First-principles data

sodium yttrium selenide (NaYSe2) [R-3m, #166], on the lattice of NaInSe2 by HSE06@PBE → theoretical smallest direct gap 3.528 eV
MoSTe [R3m], +2% biaxial strain in the (0001) plane, other dimensions held by B1WC → theoretical smallest direct gap 1.940 eV
AlB3Sb2As2 [Cm] by HSE06 → theoretical smallest direct gap 0.577 eV
LiNbRhTl [F-43m] by HSE12s → theoretical smallest direct gap 1.344 eV